Simulation summary

compound & space group & functional & result \\
\hline
tetragonal ZrMnGa$_2$ & P4/mmm, No. 123 & DFT-r2SCAN & mean Bader basin volume (Zr) 15.0 Å³; mean Bader basin volume (Mn) 14.9 Å³; mean Bader basin volume (Ga) 18.8 Å³ \\
Nb4GeC3 & P63/mmc & DFT-r2SCAN & unscreened plasma energy of free electrons 4.18 eV; least unscreened plasma energy over polarisations 3.75 eV; lowest plasmon 22.53 eV; plasmonic quality −ε1/ε2 at 633 nm 0.09; sunlight absorbed by an opaque piece 39 %; daylight through a 10 nm film 18 % \\
tetragonal BaHg$_2$Tl$_2$ & P4$_2$/mnm, No. 136 & DFT-r2SCAN & nearest neighbours (Hg–Hg) 2.92 Å; nearest neighbours (Hg–Tl) 3.11 Å; nearest neighbours (Ba–Hg) 3.63 Å \\
triclinic CuU$_2$Si$_2$O$_{10}$(OH)$_2$·6H$_2$O & P$\bar{1}$, No. 2 & r²SCAN+U & electrons per atom (filled shells, H 1s) 0.4; band centre from the valence band top (filled shells, H 1s) -7.12 eV; electrons per atom (filled shells, Si 3p) 0.9; band centre from the valence band top (filled shells, Si 3p) -3.96 eV; electrons per atom (filled shells, O 2p) 4.9; band centre from the valence band top (filled shells, O 2p) -3.00 eV \\
Ni5Pt4Cu & C2/m & DFT-r2SCAN & plasma frequency 5.09 eV; rms Fermi velocity 3.77 ×10⁵ m/s; resistivity times mean free path 9.31 ×10⁻¹⁶ Ω m²; lowest plasma frequency 4.68 eV; highest plasma frequency 5.46 eV; resistivity times mean free path along best axis 7.81 ×10⁻¹⁶ Ω m² \\
tetragonal Ru$_2$HfAl & P4/mmm, No. 123 & DFT-r2SCAN & reflectance (450 nm) 48 %; reflectance (550 nm) 45 %; reflectance (633 nm) 41 %; reflectance (650 nm) 39 % \\
Ba2ZnIrO6 & Fm-3m, No. 225 & r²SCAN shifted to the HSE06 gap & direct absorption at 589 nm 0.88 per μm; efficiency of an ideal solar cell 0.5 μm thick by direct absorption 17.8 % \\
Ag6Br5F & P3m1 & r²SCAN+rVV10 & calculated band gap 0.80 eV \\